First-principles data

| crystal | space group | system | functional | result |
|---|---|---|---|---|
| RhZrHf$_4$ | P4/mmm | Y$_\text{Hf}$ defect (12-fold site), with 6.25% yttrium | SOGGA | electronic DOS in a window of about ±0.4 eV centered on the Fermi energy 1.100 states/eV per atom |
| Ga$_4$V$_2$Hf(101) | I4/mmm | thickness t = 4.0 Å | HSEsol | E$_{vac}$ − E$_F$ 4.7 eV |